Calculations on a Ga atom (bonded to 4 O; to 5 O without the defect; 3.81 Å from the defect) at an O vacancy (charge +2; the missing O was bonded to 4 Ga; nearest metals Ga at 2.2 Å, Ga at 2.3 Å, Ga at 3.1 Å, Ga at 3.1 Å and Ga at 3.1 Å) in amorphous indium-gallium oxide (1:5 In:Ga) with DFT (r2SCAN) (remark: such values missed their lab check; a learned potential made the glass; includes a lasting rearrangement of the glass) yield a quadrupole coupling C_Q of ⁷¹Ga of -21.3 MHz and a field-gradient asymmetry η of 0.86.
Calculations on a Ga atom (bonded to 4 O; 2.73 Å from the defect) at interstitial H (charge +1; as a hydroxyl; nearest metals Ga at 2.3 Å, Zn at 2.3 Å, Ga at 2.7 Å, Ga at 3.0 Å and Ga at 3.6 Å) in amorphous gallium-zinc oxide (5:1 Ga:Zn) with LAK on r2SCAN geometries (remark: such values missed their lab check; a learned potential made the glass) yield a quadrupole coupling C_Q of ⁷¹Ga of 10.6 MHz.